Computed values

formula, case, theory, titanium–carboxyl oxygen bond length [Å], Ti–O(oxo) bond distance [Å], shortest bond distance r(Ti–OH) [Å], longest Ti–O(hydroxide) bond length [Å], shortest bond distance between titanium and an aqua ligand [Å], maximum Ti–O(water) bond length [Å]
aqueous [TiO(C2H3O2)(OH)2(H2O)2]⁻, "distorted octahedral, singlet, ligand bound by 1 carboxyl O; ligand, in any protonation state: acetate", B3LYP-D4/C-PCM with no outer waters, 2.114, 1.667, 1.912, 1.919, 2.245, 2.561